Simulation summary

Within PBE, Cs2AuSb (Fm-3m) is found to have a calculated energy band gap of 0.0 eV.